At the ωB97M(2)//PBE0-D3(BJ) level, the gas-phase reaction TiCl4(OH2) → TiCl4 + H2O (remark: not checked against measurements) shows a ΔH_diss(298 K) of the bond of 30.0 kJ/mol. According to r²SCAN-D4//PBE0-D3(BJ), the gas-phase reaction Mo(iPr)Cl5 → MoCl5 + iPr has a ΔH_diss(298 K) of the bond of 47.9 kJ/mol. According to ωB97M-V//PBE0-D3(BJ), the gas-phase reaction BiMe2(NHMe) → BiMe2 + NHMe (remark: not checked against measurements) has a ΔH_diss(298 K) of the bond of 201.2 kJ/mol, a Gibbs free energy of reaction at 298 K and 1 bar of 151 kJ/mol, a Gibbs free energy of reaction at 500 K and 1 bar of 116 kJ/mol and a Gibbs free energy of reaction at 700 K and 1 bar of 81 kJ/mol. At the CCSD(T)//PBE0-D3(BJ) level, the gas-phase reaction NbCl4(OMe) → NbCl4 + OMe (remark: not checked against measurements) shows a ΔH_diss(298 K) of the bond of 328.5 kJ/mol. At the PBE0-D3(BJ) level, the gas-phase reaction SnMe2(NH2)2 → SnMe(NH2)2 + Me shows a ΔH_diss(298 K) of the bond of 267.1 kJ/mol and a molar reaction entropy Δ_rS_m at 298 K and 1 bar of 164 J/(mol K). According to r²SCAN-D4//PBE0-D3(BJ), the gas-phase reaction As(NMe2)3 → As(NMe2)2 + NMe2 (remark: not checked against measurements) has a ΔH_diss(298 K) of the bond of 212.7 kJ/mol. At the CCSD(T)//PBE0-D3(BJ) level, the gas-phase reaction ReO3(NEtMe) → ReO3 + NEtMe (remark: not checked against measurements) shows a ΔH_diss(298 K) of the bond of 355.3 kJ/mol. According to r²SCAN-D4//PBE0-D3(BJ), the gas-phase reaction LaCl2Br → LaCl2 + Br (remark: not checked against measurements) has a ΔH_diss(298 K) of the bond of 454.7 kJ/mol.